First-principles data

1. CsCl-type ZrCu, (001) plane strained biaxially by -1.5%: LDA (remark: doubtful) strain-induced change in total energy 0.072 meV/atom
2. W3Ni [Pm-3m, cubic]: MACE-MPA-0 (machine-learned potential) softest optical mode frequency at q = 0 (negative if unstable) 96.00 1/cm
3. ScTaP2 [P-6m2, hexagonal], P-6m2 ordering, 30% unlike pairs: PBEsol a-axis length 3.529 Å, c-axis lattice parameter 12.39 Å, volumetric mass density 7.150 g/cm^3, mean NN distance 2.532 Å
4. boron nitride [P63/mmc, hexagonal], initialized in the NiAs-type phase: LDA (remark: doubtful: it includes the strain energy of another functional's geometry) enthalpy of formation -0.09 eV/atom [measured: BN (phase not stated): formation enthalpy = -254.4 kJ/mol (298 K)]